Simulation summary

| Formula | Symmetry | Case | Theory | Remark | Result |
|---|---|---|---|---|---|
| monoclinic HfO2 | - | osmium at the hafnium position (Os_Hf), charge +3, spin 1/2, about C1 symmetry, nucleus: O with 1 Os at 1.83 Å and 2 Hf at 2.27 to 2.28 Å, 1.83 Å from the atom with the most spin | HSE06 | - | ¹⁷O A-tensor eigenvalue of smallest magnitude 4.94 MHz; principal component of A(¹⁷O) with the second-largest magnitude 23.4 MHz; ¹⁷O A-tensor eigenvalue of largest magnitude -25.8 MHz; core correction A1c to the ¹⁷O Fermi-contact hyperfine coupling 1.24 MHz |
| galena (PbS) | No. 225 | platinum at the lead position (Pt_Pb) | DD-RSH-CAM | this method missed its lab check | highest stable charge state 0.00 e; lowest stable defect charge state -2 e |
| MoSi2 | I4/mmm | Sn migration by the interstitial mechanism | RPBE on r2SCAN geometries | not checked against measurements | migration barrier within the (001) plane 2.58 eV |
| Al1 N1 | - | complex of beryllium at the aluminum position and carbon at the nitrogen position (Be_Al–C_N), net charge 0 e | r2SCAN | - | atoms-in-molecules (AIM) charge of one aluminum atom 4.1 Å from the defect's center 2.40 e |
| lone Hf ad-atom on Au(111) | - | - | transition-state theory on r2SCAN+rVV10 | this method missed its lab check on barriers; the adatom is metastable, as it's lower once it enters or rearranges the surface; the prefactor is assumed, and may be tenfold off | single-path rate of place exchange between adatom and surface atom at 25 °C 3.6e+08 s⁻¹; single-path rate of place exchange between adatom and surface atom at 100 °C 2.2e+09 s⁻¹; single-path rate of place exchange between adatom and surface atom at 250 °C 1.7e+10 s⁻¹; single-path rate of place exchange between adatom and surface atom at 400 °C 5.3e+10 s⁻¹ |
| Pd2In | Pnma | averaged over orientations, single crystal with fully diffuse surfaces | r2SCAN + a Boltzmann size-effect model | not checked against measurements; its bulk resistivity comes from a calculation that missed its lab check | resistivity at 295 K for a film thickness of 5 nm 28.7 μΩ cm; resistivity at 295 K for a film thickness of 10 nm 21.4 μΩ cm; resistivity at 295 K for a film thickness of 20 nm 17.4 μΩ cm; resistivity at 295 K for a film thickness of 50 nm 14.9 μΩ cm |
| the reaction Ru(dmpd)2* → Ru(dmpd)* + dmpd* on Ru(10-11) | - | dmpd: 2,4-dimethylpentadienyl | RPBE//rev-vdW-DF2 | the path may rise further; only an estimate, as no saddle converged; the reactant is unbound in this method, so this means little | energy barrier for the surface reaction from the adsorbed initial state 0.34 eV |
| gas-phase ligand exchange Al(CH3CH(CH3)O)(CH3)2 + GeH4 → AlH(CH3)2 + GeH3OCH(CH3)2 | - | - | PW6B95-D3(BJ)//ωB97X-D3(BJ) | not checked against measurements | ΔH_rxn at 298 K 121.7 kJ mol⁻¹ |
| hydroxylated α-Al2O3(1-102), with 4.1 terminal OH and 4.1 bridging OH per nm², after adsorbing 0.8 HF per nm² | - | lateral cell area of 1.22 nm² | r2SCAN+rVV10 | from a provisional projection; the starting surface has a lower form | mean F-Al ICOHP for added fluorine bonded to 1 Al -6.57 eV; ⟨ICOBI⟩(F–Al), added F, CN_Al = 1 0.48 |
| Ga1 P1 | - | complex of nitrogen at the phosphorus position and a vacancy on the phosphorus sublattice (N_P–V_P), charge 0, spin 1/2, about C1 symmetry, nucleus: P with 4 Ga at 2.34 to 2.44 Å, 2.44 Å from the atom with the most spin | r2SCAN on HSE06 geometries | this charge is never the stable one; the isotropic part lacks core polarization | ³¹P Fermi contact hyperfine constant 166 MHz; ³¹P anisotropic hyperfine coupling constant b (A∥ = a + 2b) 19.7 MHz |
| bixbyite In2O3 | No. 206 | complex of a hydrogen interstitial defect and the oxygen self-interstitial (H_i–O_i), N↑ − N↓ equivalent to 1 μB at q = +2 and 0 μB at q = +1, higher-lying local minimum at q = +2 | HISS + one-dimensional multiphonon theory with HSE06 coupling | the pair isn't bound at some charges; other routes probably dominate; such values missed their lab check badly, and real capture can be far faster | electron capture cross section by direct multiphonon emission at 300 K for the defect in charge state +2 8.6e-19 cm² |
| bare molybdenum (110) substrate | - | band of the umbrella of CH3 bonded to Al and Mo (one mode per cell) at the reacting site after the step AlHMe2 → AlMe2* + H*, lateral cell size 1.1 nm² | PBEsol | such values missed their lab check in r2SCAN+rVV10; the product may have lower forms | vibrational frequency in the harmonic approximation 1173 cm-1 |
| BSG oxide with a 4:15 B-to-Si atomic ratio (simulation cell Si30B8O72) | - | one H2O molecule, at one cell's bottleneck, in a ring of 8 Si, 2 B and 10 O atoms, centred 2.24 Å from the nearest atom of the undisturbed glass, closest contact H to O 2.07 Å | r2SCAN on r2SCAN+rVV10 geometries | not checked against measurements; the glass is a bond-switching model | permeation activation energy EP (maximum along the most favorable pathway through the glass, measured from the free gas) 0.00 eV; diffusion barrier (highest point on the lowest-barrier path through the glass, relative to the lowest-energy site) 0.39 eV |
| cerium-doped Hf0.5Zr0.5O2 in the polar Pca2_1 phase, Ce on 6.25% of cation sites | - | εxx = εyy = +3% referred to the polar phase's (001) plane, this phase's own lowest-energy orientation, one SQS realization, Hf15Zr15Ce2O64 | r2SCAN+rVV10 | - | cell volume normalised by the number of cation sites 35.24 Å^3; mean of the two in-plane normal stresses (positive in tension) 8.8 GPa |
| the reaction SiF4* → SiF3* + F* on Ru/Si-terminated CsCl-type RuSi(110) precovered with 14.4 Si per nm² | - | 0.97 nm² cell | harmonic transition-state theory on r2SCAN+rVV10//rev-vdW-DF2 | the same calculation in rev-vdW-DF2 missed its lab check on clean surfaces' barriers; the surface itself rearranges | log10 of the site-normalized backward rate constant in s⁻¹ at unit coverages, 300 °C 2.4 |
| H interstitial in amorphous Sn-Zn-O (Sn:Zn = 1:2) | - | q = +1, O–H group with O–Sn = 2.12 Å, O–Zn = 2.12, 2.30 Å, H···O = 1.66 Å to the next O | r2SCAN | a learned potential made the glass; this method's wavenumbers just missed their lab check | harmonic vibrational frequency of the O-H stretch 2928 cm-1; O-H bond length 1.005 angstrom; net charge on H by Bader partitioning 0.61 e |
| F diffusion along the coincidence interface of Rh(111) with N-terminated WC-type TaN(0001) | - | periodic interface cell with 16:13 surface cells, 13.9° between the lattices, TaN strain 1.5% × 1.5% | r2SCAN | this method missed its lab check; an idealized interface; some host atoms leave their sites in the lowest form; the defect probably lies lower away from the interface | activation energy in the easiest direction minus the bulk value -0.48 eV; activation energy in the easiest direction minus the bulk value, plus the segregation energy -2.38 eV |
| cuprite (Cu2O) | - | chlorine at the oxygen position (Cl_O), N↑ − N↓ equivalent to 1 μB at q = 0 and 0 μB at q = -1, higher-lying local minimum at q = -1 | r2SCAN | it has rearranged away from the named sites; one charge is never the lowest (negative U); such values missed their lab check | E(q = 0, Req of q = -1) − E(q = 0, Req of q = 0) 0.17 eV; Huang–Rhys factor S for relaxation in charge state 0 from the geometry of charge state -1 14; ħΩ (charge 0, 0/-1 configuration coordinate) 10 meV; E(q = -1, Req of q = 0) − E(q = -1, Req of q = -1) 0.13 eV; Huang–Rhys factor S for relaxation in charge state -1 from the geometry of charge state 0 13; ħΩ (charge -1, 0/-1 configuration coordinate) 7 meV |
| formation of Mo(N(CH3)2)Br3 and SiH3Br from MoBr4 and SiH3N(CH3)2 by gas-phase ligand exchange | - | - | ωB97M-V//ωB97X-D3(BJ) | not checked against measurements | ΔH_rxn at 298 K -26.7 kJ mol⁻¹; Gibbs free energy of the products relative to the reactants at 100 °C and 1 bar -28.8 kJ mol⁻¹; Gibbs free energy of the products relative to the reactants at 200 °C and 1 bar -29.4 kJ mol⁻¹; Gibbs free energy of the products relative to the reactants at 300 °C and 1 bar -30.1 kJ mol⁻¹; Gibbs free energy of the products relative to the reactants at 400 °C and 1 bar -30.8 kJ mol⁻¹ |
| ordered Hf0.5Zr0.5O2 | No. 7 | complex of aluminum at the zirconium position and yttrium at the hafnium position (Al_Zr–Y_Hf), polar orthorhombic phase, Hf and Zr in alternate (001) planes, charge -2, atom: Al with 6 O at 1.86 to 2.09 Å, part of the defect | PBEsol ΔSCF on r2SCAN geometries | such values missed their lab check, which had only other elements | Al 2p BE shift referenced to the aluminum-on-hafnium defect with charge -1 -0.19 eV |
| amorphous Ga-Zn oxide (Ga:Zn = 5:1) | - | O atom (bonded to 2 Ga and 1 Zn at 1.80 to 2.03 Å), defect-free, quenched sample 7 | r2SCAN | such values missed their lab check; a learned potential made the glass | C_Q (e²qQ/h) of ¹⁷O 3.95 MHz; electric field gradient asymmetry parameter 0.62 |
| 1T-HfS2 | No. 164 | lead at the hafnium position (Pb_Hf) | HSE06 | - | lowest stable defect charge state -2 e |
| 2H-WSe2 | P63/mmc | Cl on Se's site next to Mo on W's site, 2H polytype, at the measured lattice, charge +1, atom: Se with 2 W at 2.52 Å, 1 Mo at 2.53 Å and 1 Cl at 3.24 Å, 2.5 Å from the defect | PBEsol ΔSCF on r2SCAN geometries | such values missed their lab check, which had only other elements | Se 3d binding energy shift with respect to the pristine bulk 0.39 eV |
| non-crystalline In–Ga–Zn oxide with [In]:[Ga]:[Zn] = 1:4:1 | - | O atom (bonded to 1 In and 2 Ga; 3.72 Å from the defect) at interstitial H (charge +1; as a hydroxyl; nearest metals Ga at 2.4 Å, Zn at 2.5 Å, In at 2.6 Å, In at 2.8 Å and Zn at 3.4 Å) | r2SCAN | such values missed their lab check; a learned potential made the glass | C_Q (e²qQ/h) of ¹⁷O 6.04 MHz; electric field gradient asymmetry parameter 0.22 |